| Crystal | Case | Theory | Remark | Result |
|---|---|---|---|---|
| a-InGaZnO4 at a low density of 5.24 g/cm³ | Ga atom (neighbours O at 1.82, 1.83 and 1.86 Å; H at 1.62 Å; nearest metal Ga at 3.06 Å; 1.62 Å from the defect) at an O vacancy holding two H (charge +2; as one H on metal and a hydroxyl; the missing O was bonded to 2 In and 1 Ga; nearest metals Ga at 1.8 Å, In at 2.3 Å, In at 2.4 Å, Ga at 3.2 Å and In at 3.4 Å) | DFT (r2SCAN) | such values missed their lab check; a learned potential made the glass | quadrupole coupling C_Q of ⁷¹Ga 10.4 MHz; field-gradient asymmetry η 0.80 |
| amorphous InGaZnO_x (In/Ga/Zn molar ratio 1/3/2) | Ga atom (bonded to 4 O at 1.81 to 1.85 Å), defect-free, quenched sample 7 | HSE06 on r²SCAN geometries | such values missed their lab check; a learned potential made the glass; the sign means little, as η is near 1 | quadrupole coupling C_Q of ⁷¹Ga -8.5 MHz |
| amorphous InGaZnO_x (In/Ga/Zn molar ratio 1/2/1) | Ga atom (bonded to 4 O; 3.60 Å from the defect) at an O vacancy (charge +2; the missing O was bonded to 1 In, 1 Ga and 1 Zn; nearest metals Zn at 2.1 Å, Ga at 2.7 Å, In at 2.9 Å, Zn at 3.4 Å and Ga at 3.5 Å) | HSE06 on r²SCAN geometries | such values missed their lab check; a learned potential made the glass; includes a lasting rearrangement of the glass | quadrupole coupling C_Q of ⁷¹Ga 23.6 MHz |
| Ga2O3 (amorphous) | Ga atom (bonded to 4 O; 3.52 Å from the defect) at interstitial H (charge -1; as a hydroxyl; nearest metals Ga at 2.6 Å, Ga at 2.6 Å, Ga at 2.8 Å, Ga at 2.9 Å and Ga at 3.1 Å) | DFT (r2SCAN) | such values missed their lab check; a learned potential made the glass; metals trap two of the electrons, and in HSE06 such forms are almost never as stable as charge +1; includes a lasting rearrangement of the glass | quadrupole coupling C_Q of ⁷¹Ga -8.5 MHz; field-gradient asymmetry η 0.73 |
| amorphous InGaZnO_x (In/Ga/Zn molar ratio 2/1/2) | Ga atom (bonded to 5 O at 1.91 to 2.09 Å), defect-free, quenched sample 1 | HSE06 on r²SCAN geometries | such values missed their lab check; a learned potential made the glass | quadrupole coupling C_Q of ⁷¹Ga -16.2 MHz |
| amorphous Ga-Zn oxide (Ga:Zn = 2:1) | Ga atom (bonded to 4 O and 1 H; to 5 O without the defect; 1.79 Å from the defect) at an O vacancy holding one H (charge +1; as H on metal; the missing O was bonded to 3 Ga; nearest metals Ga at 1.8 Å, Ga at 2.0 Å, Ga at 2.3 Å, Zn at 3.2 Å and Ga at 3.3 Å) | DFT (r2SCAN) | such values missed their lab check; a learned potential made the glass | quadrupole coupling C_Q of ⁷¹Ga 18.1 MHz; field-gradient asymmetry η 0.33 |
| amorphous oxide of In and Ga in the atomic ratio 1:2 | Ga atom (bonded to 4 O; 3.00 Å from the defect) at interstitial H (charge -1; as a hydroxyl; nearest metals In at 2.6 Å, In at 2.8 Å, Ga at 2.9 Å, Ga at 3.0 Å and Ga at 3.4 Å) | HSE06 on r²SCAN geometries | such values missed their lab check; a learned potential made the glass; metals trap two of the electrons, and in HSE06 such forms are almost never as stable as charge +1 | quadrupole coupling C_Q of ⁷¹Ga 21.5 MHz |